Calculated properties

Task: estimate the ωB97M-V/SMD//B3LYP-D4 with 12 explicit outer waters plus a DLPNO-CCSD(T) correction found without them result for the reaction [Cu(H2O)4]⁺ + C3H10N2 ⇌ [Cu(C3H10N2)(H2O)]⁺ + 3 H2O in water (ligand, in any protonation state: 1,3-diaminopropane) (remark: the same calculation in ωB97M-V/SMD missed its lab check; the method's mean absolute error on like measurements is 2.3 log units).
Answer: base-10 logarithm of the binding constant K at 25 °C 9.7

Q: What does CCSD(T)//PBE0-D3(BJ) give for the gas-phase reaction ScCl2 → ScCl + Cl (remark: not checked against measurements; a ground state's spin is unsure)?
A: The ΔH_diss(298 K) of the bond is 484.3 kJ mol⁻¹.

Q: What does binary-encounter-Bethe (BEB) theory on Hartree-Fock orbitals with an ωB97M-V threshold give for gaseous ZnMe(OSiMe3) (name: methyl(trimethylsiloxo)zinc) (remark: not checked against measurements)?
A: The Maxwellian electron-impact ionization rate coefficient at T_e = 2 eV is 4.1e-16 m³/s, the Maxwellian electron-impact ionization rate coefficient at T_e = 3 eV is 3.4e-15 m³/s, the Maxwellian electron-impact ionization rate coefficient at T_e = 5 eV is 2.3e-14 m³/s and the Maxwellian electron-impact ionization rate coefficient at T_e = 10 eV is 1.3e-13 m³/s.

Q: What does DFT-r2SCAN give for Gd,Ti-codoped polar orthorhombic (Pca2_1) HfO2 with Gd on 6.25% and Ti on 3.12% of the cation sites and compensating vacancies on 1.56% of the O sites (stress-free, one quasi-random Hf29Gd2TiO63 cell, uniform polarization reversal through the tetragonal structure) (remark: not checked against measurements; the tetragonal structure is distorted)?
A: The barrier height for polarization switching is 46.0 meV per formula unit, the reaction energy of polarization switching, E_final − E_initial, without dopant rearrangement is 2.9 meV per formula unit and the half the switched polarization along c is 46.8 μC cm⁻².

Q: What does optB88-vdW//rev-vdW-DF2 give for the elementary step CCHCHCCCHO* + O* → CCHCHCCCO* + OH* on Rh(211) (remark: the same calculation in rev-vdW-DF2 missed its lab check)?
A: The ΔE‡ from the separately adsorbed reactants is 1.37 eV.

Task: estimate the rev-vdW-DF2 result for Al_5/GaN(10-10) (clean surface) (lowest form found, unreacted with the surface) (remark: the same calculation in r2SCAN+rVV10 missed its lab check).
Answer: E_b/n relative to isolated adatoms (positive = attractive) 0.62 eV, per-atom energy with the bulk metal as zero -0.17 eV, E_b = (E_slab + n E_atom − E_cluster/slab)/n 3.52 eV and splitting energy into 3-atom + 2-atom adsorbed clusters 1.36 eV

Q: What does r²SCAN ΔSCF on r²SCAN+rVV10 geometries give for a surface Mo atom (bonded to 10 Mo, and to Cl of the adsorbate; level with the adsorbate-free surface's top heavy atom; one of 5 alike) beside the adsorbed product of the step SiCl4 → SiCl3* + Cl* on Mo(110) (clean surface) (coverage 0.89 per nm²) (remark: its lab check passed, but had no case like this; the product may have lower forms)?
A: The Mo 3d5/2 core-level binding energy (CLBE, Fermi-level reference, aligned to one measured peak) is 227.75 eV, the Mo 3d5/2 CLS relative to the substrate component is -0.14 eV, the initial-state term of ΔE_B(Mo 3d5/2) relative to the substrate line is 0.02 eV and the final-state term of ΔE_B(Mo 3d5/2) relative to the substrate peak is -0.16 eV.

Task: estimate the B3LYP-D4/C-PCM result for the first intermediate in the aqueous cleavage of the Si-Cl bond of SiCl3-Cl by water (helped by HF) (3 further explicit waters, etchant at 1 mol/L, associative path; at this point: adduct).
Answer: Si–Cl_LG distance (LG: leaving group) 2.271 Å, interatomic distance between Si and F in the new bond 1.692 Å and angle of the new bond relative to the bond to the leaving group 180 degrees

Q: What does HSE06 ΔSCF on r²SCAN geometries give for a Re-on-Sn substitution in tetragonal rutile tin dioxide (charge +3, atom: O with 1 Re at 1.88 Å and 2 Sn at 2.23 Å, 1.9 Å from the defect) (remark: such values missed their lab check)?
A: The change in oxygen 1s binding energy from its perfect-crystal value is 1.75 eV.

Task: estimate the PBE0-D3(BJ)//ωB97X-D3(BJ) result for an intermediate along the RhCl(CO)2 + Si2H6 → Rh(SiH3)(CO)2 + SiH3Cl silylation pathway in the gas phase (singlet, whose only reacting bonds are the old Rh-Cl and the new Rh-Si, off the path) (remark: not checked against measurements).
Answer: relative enthalpy ΔH at 298 K (isolated reactants taken as zero) -120.3 kJ mol⁻¹

Q: What does DD-PBE0 give for substitutional H on an O site (H_O) in amorphous InGaZnO4 quenched at 270 K/ps (23 sampled sites that can trap electrons, Fermi level at the conduction band minimum) (remark: a learned potential made the glass; not checked against measurements)?
A: The percentage of sites favoring the +1 charge state energetically is 74 % and the percentage of sites favoring the -1 charge state energetically is 26 %.

Task: estimate the DFT-r2SCAN result for a Ga atom (bonded to 4 O at 1.82 to 1.85 Å) in amorphous Ga-Zn oxide (Ga:Zn = 5:1) (defect-free, quenched sample 2) (remark: such values missed their lab check; a learned potential made the glass).
Answer: ⁷¹Ga quadrupole coupling C_Q (eQV_zz/h) 11.9 MHz and asymmetry parameter of the nuclear quadrupole interaction 0.62

Q: What does r²SCAN+rVV10 give for Hf0.5Zr0.5O2 in the tetragonal P42/nmc structure with Ga replacing 6.25% of the cations and F replacing 3.12% of the anions (stress-free, one quasi-random Hf15Zr15Ga2O62F2 cell) (remark: the tetragonal cell is distorted, and is tetragonal only on average)?
A: The mass density is 8.114 g/cm^3.

Task: estimate the PBEsol ΔSCF on r²SCAN+rVV10 geometries result for a surface O atom (bonded to 6 Mg; 2.3 Å below the surface's top heavy atom; one of 12 alike) of hydroxylated MgO(111), with 13.1 bridging OH per nm².
Answer: O 1s core ionization energy (vacuum-level reference, calibrated using one measured peak) 532.36 eV

Q: What does DFT-r2SCAN give for an O atom (bonded to 2 In and 1 Zn at 2.02 to 2.14 Å) in amorphous In-Ga-Zn-O (In:Ga:Zn = 4:2:3) (defect-free, quenched sample 2) (remark: such values missed their lab check; a learned potential made the glass)?
A: The ¹⁷O quadrupole coupling constant (C_Q) is 3.09 MHz and the asymmetry parameter of the nuclear quadrupole interaction is 0.24.

Q: What does DFT-r2SCAN give for interstitial Cu in Ti2CN in I41/amd (an ordered alloy)?
A: The q_Bader(Cu) is 0.34 e, the atomic magnetic moment of copper is 0.0 Bohr magnetons, the relaxation volume ΔV_rel is 17.3 Å3, the minimum Cu-N distance is 1.93 Å, the minimum Cu-C distance is 1.94 Å and the minimum Cu-Ti distance is 2.18 Å.